DFT results

At the HSE03 level, CuAlAsCl (R3m) (-2.4% biaxial strain in the (0001) plane) shows a theoretical lowest direct band-gap energy E$_{dir}$ of 1.870 eV. At the DFT-PBEsol level, Li$_{6}$S$_{2}$HI (C2, #5) shows an E$_{form}$ of -1.05 eV atom⁻¹. According to DFT-PBEsol, MnO (R$\bar{3}$m, #166) has an E$_{form}$ of -1.28 eV atom⁻¹. Measurements on MnO (cubic, Fm-3m) find a formation enthalpy of -385 kJ/mol, or -2 eV/atom (298 K). At the PET-OMat-S (machine-learned potential) level, MnCd$_{3}$O$_{4}$ (Pm$\bar{3}$m, #221) (-3% uniaxial strain along [001]) shows an elastic strain energy of 4.809 meV per atom and a σ (uniaxial, tension positive) of -4.042 GPa. According to DFT-PBE, Sn$_{2}$ZnCdO$_{6}$ (R3, #146) (+0.5% biaxial strain in the (0001) plane) has a theoretical lowest direct band-gap energy E$_{dir}$ of 1.356 eV. At the SevenNet-0 (machine-learned potential) level, ScGa2Y3N6 (C2/m) shows an E$_{form}$ of -1.15 eV atom⁻¹. At the DFT-PBEsol level, HfSi3O8 (C222) shows a lowest zone-center optical phonon frequency (negative if imaginary) of 134.3 cm⁻¹, an average electronic part of the relative permittivity of 3.654 and a polarization-averaged long-wavelength refractive index of 1.912. According to SevenNet-0 (machine-learned potential), MgZrO3 (P4mm) has an E$_{form}$ of -2.75 eV atom⁻¹. According to DFT-PBEsol, FeNi3S8 (R-3) has a DOS within ~0.4 eV of E$_{F}$ of 0.686 states/eV per atom. At the PET-OMAD-S+D3(BJ) (machine-learned potential) level, BiI$_{3}$ (P$\bar{3}$, #147) (+1.2% biaxial strain in the (0001) plane) shows an elastic strain energy of 0.965 meV per atom and a direction-averaged in-plane stress σ$_{ip}$ (positive for tension) of 0.305 GPa. According to CHGNet 0.3.0 (machine-learned potential), NbMoO5 (Amm2) (at 6 GPa) has a V/N of 13.7 Å^3/atom. At the HSE06@PBE level, GaInPAs (Pm, #6) (+1.2% biaxial strain in the (100) plane) shows a theoretical lowest direct band-gap energy E$_{dir}$ of 1.130 eV.